NH$_2$-terminated α-cristobalite SiO$_2$(101) (4.9 NH$_2$/nm²), band of the wag of NH2 bonded to Hf and Si (mixed with the rock of NH2 bonded to Si; Si-N stretch of NH2 bonded to Si; the lower in wavenumber of 2 such; one mode per cell) at the reacting site after the step N-H* + HfCl4 → N-HfCl3* + HCl, 1.6 nm² per periodic cell by rev-vdW-DF2 (remark: such values missed their lab check in r2SCAN+rVV10; one of several forms of this termination; the product may have lower forms) => vibrational frequency in the harmonic approximation 884 cm-1
CuAu-I ordered InGaAs$_2$, C–C complex (C$_\text{As}$–C$_\text{As}$), In and Ga in alternate (001) planes (the real alloy is mostly random), charge +2, C1 symmetry, local vibrational mode: the 2nd highest of 4 found about its light atoms by PBEsol at r²SCAN's lattice => harmonic wavenumber for a supercell of 64 lattice sites with single-k-point sampling 421 cm-1
bare InAs(110), band of the In-O stretch of O bonded to In and Mo (mixed with the skeletal bend at Mo bonded to As, Cl and two O; skeletal bend at In bonded to three As and O; one mode per cell) at the reacting site after the step MoO2Cl2 → MoO2Cl* + Cl*, 1.6 nm² cell by r²SCAN+rVV10 (remark: the product may have lower forms) => vibrational frequency in the harmonic approximation 331 cm-1
bare W(110) surface, band of the up-and-down vibration of H bonded to three W (mixed with the in-plane vibration of H bonded to three W; one mode per cell) at the reacting site after the step EtSH → SEt* + H* (EtSH dissociates at a bond to H), 1.1 nm² per periodic cell by DFT (PBEsol) (remark: such values missed their lab check in r2SCAN+rVV10; the product may have lower forms) => vibrational frequency in the harmonic approximation 1244 cm-1
hexagonal La2O3 [P-3m1], Al on La's site next to Al on La's site, charge 0, Ci but nearly C2h symmetry, local vibrational mode: the 2nd highest of 7 by DFT (r2SCAN) (remark: its lab check passed, but had no case like this) => vibrational frequency in the harmonic approximation 728 cm-1
bare Ru(0001) surface, band of the antisymmetric deformation of CH3 bonded to two Ru (the lower in wavenumber of 2 such; one mode per cell) at the reacting site after the step AlMe3 → AlMe2* + Me*, 1.0 nm² per periodic cell by r²SCAN+rVV10 (remark: such values missed their lab check in r2SCAN+rVV10; the product may have lower forms) => vibrational frequency in the harmonic approximation 1262 cm-1, ω$_{harm}$ (D in place of H) 913 cm-1
4H-silicon carbide [P6$_3$mc, #186], C–Ga complex (C$_\text{i}$–Ga$_\text{Si}$), 4H polytype, charge 0, Cs symmetry, local vibrational mode: the only one, mainly a stretch of C-C by HSE06 at r²SCAN's lattice => vibrational frequency in the harmonic approximation 1849 cm-1
amorphous HfO2 with 6.7 OH per nm², band of the bend of OH bonded to two Hf (the 2nd highest in wavenumber of 3 such; one mode per cell) at the reacting site before the step O-H* + SiMe3(NMe2) → O-SiMe3* + HNMe2, 1.2 nm² cell by DFT (PBEsol) (remark: such values missed their lab check in r2SCAN+rVV10; one small patch, and a learned potential made the glass) => vibrational frequency in the harmonic approximation 747 cm-1
clean silicon (111)-2×2 with adatoms, band of the antisymmetric deformation of GeH3 bonded to Si (4 modes per cell) at the reacting site after the step Ge2H6(g) → GeH3* + GeH3* (at an adatom and the nearest rest atom (bare Si and bare Si)), 1.5 nm² per periodic cell by rev-vdW-DF2 (remark: the product may have lower forms) => intensity-weighted band centre (harmonic) 844 cm-1
alpha-quartz GeO2 [P3121], Y on Ge's site next to interstitial H, charge 0, C1 symmetry, local vibrational mode: the highest of 4, mainly a stretch of O-H by PBEsol at r²SCAN's lattice => harmonic wavenumber for a supercell of 72 lattice sites with single-k-point sampling 3069 cm-1
wurtzite GaN [P63mc], Be on Ga's site next to P on N's site, charge +1, C1 symmetry, local vibrational mode: the highest of 8 by HSE06 at r²SCAN's lattice => vibrational frequency in the harmonic approximation 846 cm-1
ZB indium phosphide, Si–Cd complex (Si$_\text{In}$–Cd$_\text{In}$), charge 0, Cs symmetry, local vibrational mode: the 3rd highest of 8 found about its light atoms by PBEsol at r²SCAN's lattice (remark: further local modes may be missing) => harmonic wavenumber for a supercell of 64 lattice sites with single-k-point sampling 393 cm-1
2H-tungsten diselenide, H–Nb complex (H$_\text{i}$–Nb$_\text{W}$), 2H polytype, at the measured lattice, charge 0, C2v symmetry, local vibrational mode: the highest of 4 by RPBE => vibrational frequency in the harmonic approximation 1392 cm-1
amorphous InGaZnO$_4$ slab bearing 6.9 OH per square nanometer of surface, band of the Al-O stretch of O bonded to Al and two Zn (mixed with the skeletal bend at Zn bonded to four O; one mode per cell) at the reacting site before the step O-AlCl2* + H2O → O-AlCl(OH)* + HCl (earlier: AlCl3 monomer binds at O-H and loses Cl as HCl), 1.2 nm² per periodic cell by DFT (PBEsol) (remark: such values missed their lab check in r2SCAN+rVV10; one small patch, and a learned potential made the glass) => vibrational frequency in the harmonic approximation 816 cm-1
Cu2O [Pn-3m], N on O's site next to Zn on Cu's site, charge 0, C3v symmetry, local vibrational mode: the 2nd highest of 2, 2-fold degenerate by HSE06 at r²SCAN's lattice (remark: its lab check passed, but had no case like this) => vibrational frequency in the harmonic approximation 692 cm-1
bare Ir(111) surface, band of the symmetric C-H stretch of CH3 bonded to Si (3 modes per cell) at the reacting site before the step Cl* + SiMe3* → SiMe3Cl (earlier: SiMe3Cl dissociates at its bond to Cl), 1.0 nm² per periodic cell by rev-vdW-DF2 (remark: such values missed their lab check in r2SCAN+rVV10) => intensity-weighted band centre (harmonic) 2897 cm-1
alpha-alumina, N–Ga complex (N$_\text{O}$–Ga$_\text{Al}$), charge +4, C1 symmetry, local vibrational mode: the 2nd highest of 2, an asymmetric O-N-O stretch by HSE06 at r²SCAN's lattice (remark: its lab check passed, but had no case like this) => vibrational frequency in the harmonic approximation 1038 cm-1
m-zirconia, H–Ta complex (H$_\text{i}$–Ta$_\text{Zr}$), charge -1, C1 symmetry, local vibrational mode: the 3rd highest of 3 by PBEsol at r²SCAN's lattice => vibrational frequency in the harmonic approximation 957 cm-1
cubic yttrium oxide [Ia$\bar{3}$, #206], Si–Hf complex (Si$_\text{Y}$–Hf$_\text{Y}$), charge -1, C1 symmetry, local vibrational mode: the 2nd highest of 2 found about its light atoms, mainly a stretch of O-Si by HSE06 at r²SCAN's lattice (remark: its lab check passed, but had no case like this) => vibrational frequency in the harmonic approximation 714 cm-1
H$_2$S/zb-ZnS(110) (one molecule per top-layer Zn, 1/3 dissociated into SH and H), gain peak (mostly the symmetric C-H stretch of CH3 bonded to Si) in the infrared difference spectrum (after less before, reacting groups only, field normal to the surface, 20 cm-1 line width) of the step S-H* + SiMe3(NMe2) → S-SiMe3* + HNMe2, 1.2 nm² per periodic cell by r²SCAN+rVV10 (remark: the product may have lower forms) => vibrational frequency in the harmonic approximation 3012 cm-1
diamond-cubic germanium [Fd$\bar{3}$m, #227], Li–Al complex (Li$_\text{i}$–Al$_\text{Ge}$), at the measured lattice, charge 0, C3v symmetry, local vibrational mode: the highest of 4, shared by the defect's Al and Li by DFT (PBEsol) => harmonic wavenumber for a supercell of 64 lattice sites with single-k-point sampling 440 cm-1
Mo(110), with half a layer of O in threefold hollows (2×1), band of the Mo-O stretch of OH bonded to three Mo (one mode per cell) at the reacting site after the step H2O → OH* + H* (H2O dissociates at a bond to H), 1.1 nm² cell by rev-vdW-DF2 (remark: such values missed their lab check in r2SCAN+rVV10; the product may have lower forms) => vibrational frequency in the harmonic approximation 335 cm-1
β-Ga$_2$O$_3$(010) with no adsorbed species, gain peak (mostly the antisymmetric C-H stretch of CH3 bonded to Si) in the infrared difference spectrum (after less before, reacting groups only, field normal to the surface, 20 cm-1 line width) of the step SiMe3(NMe2) → SiMe3* + NMe2*, 1.4 nm² per periodic cell by r²SCAN+rVV10 (remark: such values missed their lab check in r2SCAN+rVV10; the product may have lower forms) => vibrational frequency in the harmonic approximation 3078 cm-1
3C-gallium phosphide, H–Mg complex (H$_\text{i}$–Mg$_\text{Ga}$), charge 0, Cs symmetry, local vibrational mode: the highest of 6, mainly a stretch of P-H by PBEsol at r²SCAN's lattice (remark: the cell may be too small; rough, as the stretch pulls hard on its neighbours) => harmonic wavenumber for a supercell of 64 lattice sites with single-k-point sampling 2222 cm-1
wurtzite zinc oxide, vacancy–S complex (V$_\text{O}$–S$_\text{O}$), charge 0, Cs symmetry, local vibrational mode: the 3rd highest of 3, in a phonon gap by RPBE at r²SCAN's lattice (remark: its lab check passed, but had no case like this) => vibrational frequency in the harmonic approximation 347 cm-1
bare Cu(110) surface, gain peak (mostly the symmetric C-H stretch of CH3 bonded to N) in the infrared difference spectrum (after less before, reacting groups only, field normal to the surface, 20 cm-1 line width) of the step SiMe3(NMe2) → SiMe3* + NMe2*, 1.1 nm² per periodic cell by r²SCAN+rVV10 (remark: such values missed their lab check in r2SCAN+rVV10; the product may have lower forms) => vibrational frequency in the harmonic approximation 2932 cm-1
bare Co(0001) surface, band of the Mo-F stretch of F bonded to Mo (one mode per cell) at the reacting site after the step MoF6 → MoF5* + F*, 0.8 nm² per periodic cell by r²SCAN+rVV10 (remark: such values missed their lab check in r2SCAN+rVV10; the product may have lower forms) => vibrational frequency in the harmonic approximation 669 cm-1
β-Si$_3$N$_4$(0001) with no adsorbed species, band of the antisymmetric Si-N stretch of N bonded to three Si (mixed with the skeletal bend at Si bonded to three C and N; the higher in wavenumber of 2 such; one mode per cell) at the reacting site after the step SiMe3(NMe2) → SiMe3* + NMe2*, 1.5 nm² per periodic cell by rev-vdW-DF2 (remark: such values missed their lab check in r2SCAN+rVV10; the product may have lower forms) => vibrational frequency in the harmonic approximation 900 cm-1
c-indium oxide, O self-interstitial, charge -2, C3 symmetry, local vibrational mode: the highest of 3, 2-fold degenerate by HSE06 at r²SCAN's lattice (remark: its lab check passed, but had no case like this) => harmonic wavenumber for a supercell of 80 lattice sites with single-k-point sampling 707 cm-1
2H-MoS2 [P63/mmc], C on S's site next to W on Mo's site, 2H polytype, at the measured lattice, charge -1, Cs symmetry, local vibrational mode: the highest of 3, mainly a stretch of W-C by RPBE => vibrational frequency in the harmonic approximation 612 cm-1
cubic cadmium telluride, P–Ag complex (P$_\text{Te}$–Ag$_\text{Cd}$), charge -1, C3v symmetry, local vibrational mode: the 2nd highest of 2 by RPBE at r²SCAN's lattice => harmonic wavenumber for a supercell of 64 lattice sites with single-k-point sampling 256 cm-1
rutile tin dioxide, N–In complex (N$_\text{O}$–In$_\text{Sn}$), charge +4, C1 symmetry, local vibrational mode: the 3rd highest of 4 by HSE06 at r²SCAN's lattice (remark: its lab check passed, but had no case like this; may lie within the host's longitudinal optical band) => vibrational frequency in the harmonic approximation 840 cm-1